Simulation summary

At the r2SCAN+rVV10 level, initially bare RuAl(110), after adsorbing 4.0 O per nm² (1.00 nm² cell) (remark: from a provisional projection; r2SCAN+rVV10's magnetism here may be an artefact; this coverage is unstable against its neighbours, or a lower structure was missed) shows a mean O-Ru ICOHP (added O bonded to 2 Al and 2 Ru) of -1.11 eV, a mean O-Ru bond order ICOBI (added O bonded to 2 Al and 2 Ru) of 0.20, a mean O-Al ICOHP (added O bonded to 2 Al and 2 Ru) of -6.08 eV and a mean O-Al bond order ICOBI (added O bonded to 2 Al and 2 Ru) of 0.60.
According to transition-state theory on optB88-vdW//r2SCAN+rVV10, the reaction Hf(NMe2)4 → C8H23HfN4* + H* (by C-H scission; Hf(NMe2)4 = tetrakis(dimethylamido)hafnium) at a full inhibitor layer of acetylacetone (enol) (bound by Hacac → C5H7O2* + H*; 2.6 per nm²) on clean (001) surface of C54-type TiSi2 (1.57 nm² cell, gas at 10 Pa) (remark: not checked against measurements; the slab has a lower form; with estimated vibrations) has a Arrhenius activation energy of the reaction from the adsorbed state (250 °C) of 1.72 eV, a log10 of the rate constant of the reaction from the adsorbed state in s⁻¹ (250 °C) of -8.5 and a log10 of the reaction probability per collision (250 °C) of -20.3.
At the optB88-vdW//r2SCAN+rVV10 level, the reaction [C4H9S]* + Ru(EtCp)2 → EtCp* + [C4H9S]Ru(EtCp) (Ru(EtCp)2 = bis(ethylcyclopentadienyl)ruthenium) at a full inhibitor layer of butanethiol (bound by BuSH → C4H9S* + ½ H2; 6.1 per nm²), less one molecule per cell, on bare Cu(111) surface (1.48 nm² cell) (remark: not checked against measurements) shows a reaction energy (from the separated reactants to the separated products) of 2.68 eV.
According to RPBE-D3//r2SCAN+rVV10, SiH3(NMe2) adsorbed on hydroxylated wurtzite ZnO(0001), with 5.6 bridging OH per nm² (coverage 0.92 per nm², intact) (remark: not checked against measurements; the slab has an unscreened polarization field; a bond of the surface opens) has an adsorption energy (negative if bound) of -1.77 eV.
At the r2SCAN on r2SCAN+rVV10 geometries level, a surface Ru atom (bonded to 9 Ru, and to C and Ga of the adsorbate; 0.1 Å above the adsorbate-free surface's top heavy atom; one of 3 alike) beside intact adsorbed GaEt3 on pristine Ru(0001) (coverage 0.99 per nm²) (remark: at best metastable, as a reacted form is lower) shows a Bader charge of Ru (ground state) of -0.01 e and a Bader charge of Ru (with the core hole, counting its charge) of -0.27 e.
According to TASK on r2SCAN geometries, GaAs (F-43m) with C on 3.12% of the Ga sites (6.9×10²⁰ cm⁻³) (periodic array of neutral dopants, at the undoped r2SCAN lattice, no spin-orbit coupling) (remark: not checked against measurements) has a shift of the valence band edge on doping (aligned at the host's cores) of -0.018 eV, a spectral weight kept by the valence band edge of 97 % and a share of the valence band edge on C of 0.5 %.
At the transition-state theory on rev-vdW-DF2//r2SCAN+rVV10 (no better than guessing on published processes) level, the initial uptake of trimethylgallium after the inhibitor aniline (100 Pa; a full layer wherever it stays) on bare Mo(110) versus amorphous Al2O3 with 7.2 OH per nm² (precursor at 10 Pa) (remark: this method missed its lab check on sticking probabilities; first steps on ideal surfaces, not a film's selectivity; one patch of a glass that a learned potential made; the slab has a lower form; this approach missed its lab check on selectivity) shows a log10 of the uptake rate on Mo(110) over that on Al2O3 (150 °C) of -16.4, a log10 of the uptake rate on Mo(110) over that on Al2O3 (250 °C) of -14.3 and a log10 of the uptake rate on Mo(110) over that on Al2O3 (350 °C) of -12.5.
At the PBEsol on HSE06 geometries level, Hf-site W (W_Hf) in baddeleyite-type hafnia (charge -1, spin 3/2, about C1 symmetry, nucleus: Hf with 7 O at 2.04 to 2.24 Å, 3.41 Å from the atom with the most spin) shows a net spin on the atom (in its Voronoi cell) of 0.011 electrons.
At the RPBE on r2SCAN+rVV10 geometries level, one Pb atom on free-standing graphene with a hexavacancy (one ring removed) (remark: the same calculation in r2SCAN+rVV10 missed its lab check) shows a binding energy (at its deepest site, against the free atom, positive if bound) of 5.00 eV, an energy relative to the free atom (at the transition state for passing through) of -4.98 eV, an energy relative to an adatom on the pristine sheet (at its deepest site) of -5.02 eV and an energy relative to an adatom on the pristine sheet (at the transition state for passing through) of -5.01 eV.
According to transition-state theory on r2SCAN+rVV10, bis(ethylbenzene)molybdenum adsorbed on a full inhibitor layer of butanal (bound by butanal → C4H8O*; 0.9 per nm²) on NH2/NH-terminated amorphous Si3N4 (4.3 NH2/nm², 4.3 NH/nm²) (1.16 nm² cell) (remark: not checked against measurements; crowded by its periodic images; one patch of a glass that a learned potential made; the slab has a lower form; with estimated vibrations) has a Arrhenius activation energy of molecular desorption (250 °C) of 1.00 eV, a log10 of the prefactor of molecular desorption in s⁻¹ (250 °C) of 18.4, a log10 of the rate constant of molecular desorption in s⁻¹ (150 °C) of 6.5, a log10 of the rate constant of molecular desorption in s⁻¹ (250 °C) of 8.8 and a log10 of the rate constant of molecular desorption in s⁻¹ (350 °C) of 10.3.
According to optB88-vdW//r2SCAN+rVV10, the reaction MoCl5 → MoCl4* + Cl* at a full inhibitor layer of hexafluoroacetylacetone (enol) (bound by Hhfac → C5HO2F6* + ½ H2; 2.6 per nm²) on bare Mo(110) surface (1.54 nm² cell) (remark: not checked against measurements; its electronic state is in doubt) has a reaction energy (from the separated reactants to the adsorbed products) of -0.74 eV.
At the B2GP-PLYP-D3(BJ)//ωB97X-D3(BJ) level, the gas-phase dissociative ionization e⁻ + CF2Cl2 → CFCl2⁺ + F + 2 e⁻ (remark: this method's mean absolute error is over its lab check's limit) shows a thermochemical threshold energy at 0 K of 12.95 eV.
At the one-shot HSE06 on r2SCAN+rVV10 orbitals and geometries level, a vacuum-separated Hf0.5Zr0.5O2 (001) slab containing 6 cation planes and constructed from the non-centrosymmetric orthorhombic structure (space group Pca2_1) (polar axis c, Hf and Zr in alternate planes, at -1.5% biaxial strain, with 1 × (OH⁻ added on the positive face and H⁺ added on the negative face) per 26 Å² cell) (remark: not checked against measurements; sensitive to the arrangement of H; the k-mesh can miss a band edge) shows an ionisation energy (polarization's positive face) of 7.05 eV, an ionisation energy (polarization's negative face) of 7.49 eV, an electron affinity (polarization's positive face) of 2.26 eV, an electron affinity (polarization's negative face) of 2.70 eV and a calculated band gap (counting any surface states) of 4.78 eV.
At the PBEsol level, charge-compensated Ba-doped tetragonal ZrO2 (P42/nmc) with Ba on 3.12% of cation sites and vacancies on 1.56% of O sites (clamped to the polar phase's (111) plane at 0% biaxial strain, in its own lowest orientation, one quasi-random Zr31BaO63 cell) (remark: the same calculation in r2SCAN+rVV10 missed its lab check) shows an energy relative to the polar Pca21 film of 24.1 meV per formula unit.
At the r²SCAN level, an O atom (bonded to 4 In; 2.31 Å from the defect) at interstitial H (charge +1; as a hydroxyl; nearest metals In at 2.5 Å, In at 2.6 Å, In at 2.8 Å, Ga at 3.1 Å and In at 3.1 Å) in In-Ga-Zn oxide (amorphous, 4:1:1 metal atomic ratio) (remark: not checked against measurements; a learned potential made the glass; without the cell's charged background, about 0.2 eV higher per unit of positive charge; with the core hole its sign may differ) shows an initial-state O 1s binding-energy shift (relative to its element's mean in the defect-free film) of 0.20 eV and an initial-state O 1s binding-energy shift (relative to the same atom without the defect) of 0.12 eV.
At the ωB97M-V//ωB97X-D3(BJ) level, gaseous SiCl2(NMe2)⁺ (cation of: dichloro(dimethylamido)silicon) shows a ground-state spin multiplicity of 1.
At the binary-encounter-Bethe (BEB) theory on Hartree-Fock orbitals with an ωB97M-V threshold level, gaseous MoCl3(NEtMe) (name: trichloro(ethylmethylamido)molybdenum) (remark: not checked against measurements; Hartree-Fock's electronic state may differ from DFT's) shows an electron-impact ionization rate coefficient (Maxwellian electrons, kT = 2 eV) of 4.5e-16 m³/s, an electron-impact ionization rate coefficient (Maxwellian electrons, kT = 3 eV) of 3.8e-15 m³/s, an electron-impact ionization rate coefficient (Maxwellian electrons, kT = 5 eV) of 2.7e-14 m³/s and an electron-impact ionization rate coefficient (Maxwellian electrons, kT = 10 eV) of 1.5e-13 m³/s.
At the ωB97M-V//ωB97X-D3(BJ) level, the gas-phase dissociative ionization e⁻ + ZrF4(NMe3) → ZrF3(NMe3)⁺ + F + 2 e⁻ (remark: not checked against measurements) shows a thermochemical threshold energy at 0 K of 12.31 eV.
At the transition-state theory on HSE06-D3(BJ)//r2SCAN+rVV10 level, the reaction N-H* + N-AlCl2* → (N)2AlCl* + HCl (later ligand exchange; following N-H* + AlCl3 → N-AlCl2* + HCl; the grafted Al is bonded to one N and two NH2 of the surface) on AlN(10-10) surface terminated by one NH2 per top-layer Al and one H per top-layer N (0.93 nm² cell) (remark: r2SCAN+rVV10 missed its lab check on barriers; may be largely strain; other bonds change too; the products lie above the transition state; the saddle may be that of another motion) shows a log10 of the rate constant of crossing the barrier in s⁻¹ (100 °C) of -13.1, a log10 of the rate constant of crossing the barrier in s⁻¹ (200 °C) of -7.5, a log10 of the rate constant of crossing the barrier in s⁻¹ (300 °C) of -3.8 and a log10 of the rate constant of crossing the barrier in s⁻¹ (400 °C) of -1.3.
At the r²SCAN level, H_i defect in amorphous In-Zn oxide, cation ratio In:Zn = 1:3 (charge -1, with H bonded to Zn at 1.68 Å, In at 1.86 Å, Zn at 2.24 Å, and 2.40 Å from the nearest O) (remark: a learned potential made the glass; this method's wavenumbers just missed their lab check) shows a highest harmonic wavenumber of H of 1604 cm-1 and a Bader charge of H of -0.45 e.
At the rev-vdW-DF2 level, Al(N(CH3)2)I2 adsorbed on Al-terminated θ-CuAl2(001) shows a shortest bond from adsorbate Al to surface Al of 2.59 Å, a shortest bond from adsorbate N to surface Al of 2.02 Å, a shortest bond from adsorbate I to surface Al of 3.02 Å, a Al-N bond length within the adsorbate of 1.97 Å, a C-N bond length within the adsorbate of 1.49 Å and a longest Al-I bond length within the adsorbate of 2.63 Å.
At the PBEsol on r2SCAN geometries level, the coherent twin boundary on (111) in InP (F-43m) (a rotation twin, under 2% compressive biaxial strain in the plane) (remark: not checked against measurements) shows a fault energy of 5.2 mJ/m².
At the CCSD(T)//ωB97X-D3(BJ) level, the loss of Cl⁻ from GeHCl on gas-phase electron attachment to leave neutral GeH (remark: not checked against measurements) shows a thermochemical threshold energy at 0 K of 0.45 eV.
According to HISS, an interstitial O2 molecule in amorphous In-Ga-Zn oxide (In:Ga:Zn = 5:1:3) (mean over sites beside voids, Fermi level at the conduction band minimum, against O2 gas) (remark: a learned potential made the glass; not checked against measurements, and a related check on crystals missed; without dispersion) has a formation energy (charge 0) of 1.05 eV, a formation energy (charge -1) of 0.06 eV and a formation energy (charge -2) of -0.39 eV.